| compound | method | V/N [Å³/atom] |
|---|---|---|
| Nowotny–Juza LiCdP | r2SCAN+rVV10 | 18.6 |